Formula & Space group & Case & Functional & Remark & Result \\
\hline
CrMn2Ga & Fm-3m & +2.4% biaxial strain in the (001) plane & PET-OMat-S (machine-learned potential) & - & lowest optical phonon frequency at Γ (imaginary shown as negative) 135.1 cm-1 \\
TlSe-type In0.5Ga0.5Te & - & - & DFT-LDA & without LO-TO splitting & top zone-centre optical mode 223 cm-1 \\
ordered Ca2AuAs0.5P0.5 & P2/m & - & DFT (PBEsol) & - & compression modulus 40 GPa \\
Ga2Al2BN5 & R3m & - & DFT-LDA & - & electron band mass 0.42 m_e \\